DFT results

monoclinic In3Ga4SbAs6 (Cm), (001) plane strained biaxially by +2%, remaining dimensions unchanged / GGA-PBEsol / strain energy: 8.533 meV per atom / mean in-plane normal stress in the tension-positive convention: 2.676 GPa
tetragonal Cu8Ge (I4/mmm) / r²SCAN / electronic density of states near the Fermi level (within about 0.2 eV): 0.271 states/eV per atom
cubic Cr4CoRh (F-43m) / r²SCAN / bulk elastic modulus: 258 GPa
Ti3V2N4 (C2/m), at 4 GPa / SOGGA / mean atomic volume: 9.6 Å³/atom